Calculated properties

Sn in place of one Mo atom 0.1 Å below the Mo/Si-terminated tetragonal MoSi2(110) surface, Sn relaxes off the site
functional: r²SCAN+rVV10 on rescaled rev-vdW-DF2 geometries
remark: the same calculation in rev-vdW-DF2 missed its lab check on pure metals
E_sub (Sn replacing Mo, solid α-Sn and solid Mo references): 1.69 eV
segregation energy ΔE_seg referenced to a like site 4.6 Å beneath the surface (negative values favour this site): -4.39 eV